DFT-r2SCAN predicts that triclinic Ba4Fe4O11 (barium iron oxide) [P1] has a net magnetic moment of 0.00 μB/atom.